DFT results

| Formula | Symmetry | System | Theory | Remark | Result |
|---|---|---|---|---|---|
| AgGaP₂S₆ | C2 | - | rVV10 | - | average volume per atom 21.3 A^3/atom |
| FeGeNi₂O₆ | R3 | neutral iron vacancy, cell size N_atoms = 40 | PBEsol+DMFT | - | maximum dynamically screened moment of a d shell in the paramagnetic state 4.690 μB; maximum instantaneous local moment of a d shell 4.722 μB |
| Cd₂HgMg₃S₈Zn₂ | C2 | - | r2SCAN meta-GGA | - | hole effective mass (harmonic mean over directions) 0.479 m_e; formation energy referenced to the C2 phases of CdHg₂ZnS₄ and CdMg₂ZnS₄ -0.086 meV atom⁻¹ |
| IrNiSrZn | R3m | neutral nickel interstitial, cell size N_atoms = 32 | TM | - | near-Fermi-level density of states (DOS, window half-width ≈ 0.4 eV) 0.713 states/eV per atom |
| UBN | Cmcm | (100) surface, 7.1 Å film | PBEsol+SOC | doubtful: it includes the strain energy of another functional's geometry | γ_surf 2.77 J/m2 |
| Ag₂BeS₄Sn | I-42m | silicon replacing tin, substitution level 1/4 | r2SCAN meta-GGA | - | substitution energy E_sub -0.58 eV |
| TaNbRu5Co | P4/mmm | Ni substituting for Co, 1 in 4 | DFT (PBEsol) | - | substitution energy E_sub -0.27 eV |
| Ca2SF2 | I4/mmm | - | HSE06 hybrid DFT | - | average volume per atom 16.7 A^3/atom |
| La6CO5 | C2/m | (010) surface, 16.4 Å film | WC | - | E_vac − EF 0.87 eV |
| In3Al3GaP2As5 | Cm | - | r2SCAN meta-GGA | - | longitudinal wave velocity of the polycrystalline aggregate 5.194 km s⁻¹; aggregate shear-wave velocity VS 2.942 km s⁻¹; Debye temperature from elastic constants 336.1 K |
| EuGe₃Pd | I4mm | - | r2SCAN meta-GGA | doubtful | near-Fermi-level density of states (DOS, window half-width ≈ 0.2 eV) 0.499 states/eV per atom; spin polarization P close to the Fermi level 28.85 % |
| La₂O₅Zr | Cmcm | neutral oxygen vacancy (next to 3 La and 1 Zr), 32-site supercell, all Δμ = 0 relative to the elemental phases | AM05 | doubtful: it includes the strain energy of another functional's geometry | defect formation energy 6.58 eV |
| NiO₄Ta | I4₁md | neutral hydrogen at an interstitial site, cell size N_atoms = 36 | mBEEF | - | net spin magnetic moment per cell 7 μB; maximum atom-resolved spin moment 1.369 μB |
| La₂PdZn | P2₁/m | gallium replacing zinc, substitution level 1/8 | optB88-vdW | - | near-Fermi-level density of states (DOS, window half-width ≈ 0.4 eV) 0.970 states/eV per atom |
| Cd₃Se₂Te | Fdd2 | arsenic replacing selenium (site 2 of 3), substitution level 1/8 | WC | - | theoretical largest gap near EF 0.214 eV; theoretical HOMO-LUMO gap 0.000 eV |
| FI₂KSn | P2₁/m | tellurium replacing iodine (5-fold site), substitution level 1/12 | HSE06+D3(BJ) | doubtful: it includes the strain energy of another functional's geometry | substitution energy E_sub 2.18 eV |
| Cd₂HgTe₄Zn | P-42m | - | HSE06 hybrid DFT | doubtful: it includes the strain energy of another functional's geometry | formation energy referenced to the P-43m phases of ZnHg₃Te₄ and ZnCd₃Te₄ 0.779 meV atom⁻¹ |
| SrNiGa3 | I4mm | (100) surface, 6.4 Å film | DFT (PBEsol) | - | E_vac − EF 3.67 eV |
| (10-10)-oriented AlIrTh surface | P-62m | 12.3 Å thick | r²SCAN+D3(BJ) | - | near-Fermi-level density of states (DOS, window half-width ≈ 0.2 eV) 0.675 states/eV per atom |
| ZnAu11Ga9Sb9 | P31m | - | r2SCAN meta-GGA | - | near-Fermi-level density of states (DOS, window half-width ≈ 0.4 eV) 0.345 states/eV per atom |
| C₃Hf₈N₄ | C2/m | silicon replacing carbon (site 1 of 2), substitution level 1/6 | HSE06 hybrid DFT | - | substitution energy E_sub 4.02 eV |
| Au₃Ca₂In₂Pd | P3m1 | barium replacing calcium (14-fold site), substitution level 1/8 | DFT (PBEsol) | - | substitution energy E_sub 0.81 eV |
| Zr4GeSi | P4/mcc | (101) surface, 6.2 Å film | DFT (PBEsol) | - | near-Fermi-level density of states (DOS, window half-width ≈ 0.2 eV) 1.037 states/eV per atom |
| (010)-oriented As₂NNi₂Sr₂ surface | C2/m | 9.9 Å thick | r2SCAN meta-GGA | - | γ_surf 1.03 J/m2 |
| Cr₂MnO₈Te | Cmmm | - | r2SCAN meta-GGA | not the ground state | theoretical band gap 0.00 eV |
| In4Se3S | - | sheet | rSCAN | doubtful: it includes the strain energy of another functional's geometry | heat of formation -0.67 eV atom⁻¹ |
| Ta2CSeTe | P3m1 | - | DFT-LDA | - | near-Fermi-level density of states (DOS, window half-width ≈ 0.4 eV) 0.224 states/eV per atom |
| In5Al3P3As5 | Pm | neutral As-on-P antisite (next to 4 In), 32-atom cell | AM05 | - | theoretical largest gap near EF 0.676 eV; theoretical HOMO-LUMO gap 0.676 eV |
| InMnF3 | Ama2 | (010) surface, 13.5 Å film | DFT (PBEsol) | not the ground state | magnetization M 1.00 μ_B/atom |
| AgSn₃Zr₅ | P6₃/mcm | neutral tin vacancy, cell size N_atoms = 36 | r2SCAN meta-GGA | - | near-Fermi-level density of states (DOS, window half-width ≈ 0.4 eV) 0.686 states/eV per atom |
| (10-10)-oriented Fe₃PW₂ surface | P6₃/mmc | 8.2 Å thick | r2SCAN meta-GGA | - | γ_surf 2.89 J/m2 |
| In2AlPSb2 | I-4m2 | (100) surface, 8.8 Å film | HSE06 hybrid DFT | - | average nearest-neighbor distance ⟨dNN⟩ 2.608 Å; extent of the slab's atomic coordinates along the surface normal 7.262 Å; separation of the closest pair of atoms 2.518 Å |